Simulation summary

Crystal	System	Theory	Remark	Result
aqueous Si(SiH₃)₃–F + H2O reaction (Si–F cleavage, cluster model of Si following a halogen etch)	associative mechanism, in pure water, 2 extra water molecules treated explicitly	PBE0-D3(BJ)/SMD//B3LYP-D4	this method missed its lab check	Gibbs free energy barrier at 25 °C (largest rise from the reactants or any preceding minimum) 75.7 kJ/mol; log10 of the per-bond transition state theory rate in s⁻¹ at 25 °C in pure H2O -0.5
aqueous In(NH₂)₂(NH₃)-NHIn(NH₂)₂(NH₃) + F⁻ reaction (In–N cleavage, InN cluster model)	microsolvated by 3 extra waters, 1 mol/L etchant, metal binds the entering ligand first	r²SCAN-D4/SMD//B3LYP-D4	this method missed its lab check; the metal has fewer neighbors than in many solids, so may react far more easily than its film; the metal may hold too few waters; ωB97M-V's barriers on metals are below measured ones; forms with a further bridge, which can be much lower, were left out	Gibbs free energy barrier at 25 °C (largest rise from the reactants or any preceding minimum) 42.8 kJ/mol; log10 of the per-bond transition state theory rate in s⁻¹ at 25 °C in 1 M etchant 5.3
the aqueous cleavage of the Si-O bond of Si(CH3)2-O in the ring Si(CH3)2O(SiH2O)3 (a cluster model of a low-k organosilicate) by F⁻	3 further explicit waters, etchant at 1 mol/L, associative path	r²SCAN-D4/SMD//B3LYP-D4	this method missed its lab check	Gibbs free energy barrier at 25 °C (largest rise from the reactants or any preceding minimum) 76.2 kJ/mol; log10 of the per-bond transition state theory rate in s⁻¹ at 25 °C in 1 M etchant -0.5
aqueous-phase reaction of the HF₂⁻ anion with the cyclic silicon nitride cluster SiF₂NH(SiH₂NH)₃ that breaks the Si–N bond of SiF₂-NH	with 3 extra explicit water molecules and 1 M etchant, via an associative route other than the lowest route identified	r²SCAN-D4/SMD//B3LYP-D4	this method missed its lab check; ωB97M-V's Si-N barriers are far below those from measured etch rates	Gibbs free energy barrier at 25 °C (largest rise from the reactants or any preceding minimum) 28.7 kJ/mol